Calculated properties

When W on In's site in zinc-blende InP in F-43m (charge +1, 2 unpaired electrons, no free-carrier scattering) is calculated with PBEsol (partly with r2SCAN force constants) + T-matrix and Boltzmann transport (remark: the same calculation in r2SCAN missed its lab check on dopants that give free carriers; the defect's scattering is probably a little low; leaves out scattering by the defect's spin or reorientation), the threshold defect concentration (10% decrease in lattice thermal conductivity κ_lat, 300 K) is 7.6e+18 cm⁻³ and the threshold defect concentration (50% decrease in lattice thermal conductivity κ_lat, 300 K) is 1.1e+20 cm⁻³.